First-principles data

We ran SevenNet-l3i5+D3(BJ) (machine-learned potential) on LaYO3 (R3) (remark: doubtful: a label or description may not fit the structure that was computed) and found that its energy relative to the R-3 order with 61% unlike pairs is 3.723 meV/atom.